Calculated properties

chalcostibite CuSbS2 (space group Pnma), Pt substituting for Sb, 1 in 8 | GGA-PBEsol | computed HOMO-LUMO gap: 0.000 eV
Rb3AlF6 (space group I4/m), neutral Cu interstitial, 30-atom cell | HSE06 hybrid DFT | computed HOMO-LUMO gap: 0.882 eV
Cd5Zn3S3Se5 (space group P3m1), Ga substituting for Cd (site 1 of 5), 20% Ga | DFT-LDA | computed HOMO-LUMO gap: 0.000 eV
HfZr3S6Se2 (space group P2/m), Ta replacing Zr (TaZr) (site 3 of 3), site fraction 1/6 | TASK | computed HOMO-LUMO gap: 0.000 eV
In3Al2NP4 (space group Cm), Sn replacing P (SnP) (next to 1 Al and 3 In), site fraction 1/12 | HSE06 hybrid DFT | computed HOMO-LUMO gap: 0.000 eV
Ge5Si3 (space group Pm), Mn replacing Si (MnSi) (site 2 of 3), site fraction 1/24 | r2SCAN meta-GGA (remark: doubtful: the moment doesn't fit the electron count, so bands are partly filled on this k-mesh) | computed HOMO-LUMO gap: 0.000 eV
Sn3Ge11Si2 (space group P3m1), Al substituting for Sn (site 1 of 3), 1 in 9 | HSE06 hybrid DFT | computed HOMO-LUMO gap: 0.000 eV
Sc3In2AlN6 (space group Pmm2), Ti replacing Sc (TiSc) (site 2 of 3), site fraction 1/12 | HSE06 hybrid DFT | computed HOMO-LUMO gap: 0.000 eV
Ba3Y4O9 (space group R3), Au replacing Y (AuY) (site 4 of 4), 6.25% Au substitution | RS-DDH | computed HOMO-LUMO gap: 3.172 eV | net magnetic moment of the simulation cell (spin only): 2 Bohr magnetons | highest spin magnetic moment among all atomic sites: 0.922 Bohr magnetons
MgPb4S2Se3 (space group Cm) | GGA-PBEsol | computed HOMO-LUMO gap: 0.137 eV
cubic calcium metasilicate perovskite (space group Pm-3m), Rh replacing Ca (RhCa), site fraction 1/8 | HSE06 hybrid DFT | computed HOMO-LUMO gap: 2.827 eV | net magnetic moment of the simulation cell (spin only): 3 Bohr magnetons | highest spin magnetic moment among all atomic sites: 2.511 Bohr magnetons
Ga3Al2As3Sb2 (space group Imm2), neutral interstitial As (As_i), 30-atom simulation cell | HSE06 hybrid DFT | computed HOMO-LUMO gap: 0.031 eV | highest spin magnetic moment among all atomic sites: 0.187 Bohr magnetons
Ge2HfTiO6 (space group R3m), neutral vacant O site (VO) (site 1 of 2), 40-atom simulation cell | GGA-PBEsol | computed HOMO-LUMO gap: 0.973 eV
SrFe2OSe2 (space group Pmmn) | BEEF-vdW (remark: not the ground state; doubtful: the moment doesn't fit the electron count, so bands are partly filled on this k-mesh) | computed HOMO-LUMO gap: 0.000 eV
In6PAs3Sb2 (space group P-4m2), Cd replacing In (CdIn) (next to 4 As), site fraction 1/12 | GGA-PBEsol | computed HOMO-LUMO gap: 0.000 eV
Cd2STe (space group R3m), neutral vacant S site (VS) (site 3 of 4), 48-atom simulation cell | GGA-PBEsol | computed HOMO-LUMO gap: 0.000 eV